Calculated properties

We ran HSE06 on InAl₃Te₄ (P6₃mc, No. 186) and found that its electronic permittivity is 7.26, its refractive index is 2.69, its birefringence is 0.322, its reflectance below the gap is 0.210 and its electronic polarisability is 41.7 Å³ per formula unit.